formula & symmetry & case & method & remark & substitution energy E_sub [eV] \\
\hline
CdMgS2 & #156 & Se_S (next to 1 Cd and 3 Mg), 1 in 18 & SCAN & doubtful: it includes the strain energy of another functional's geometry & 0.37 \\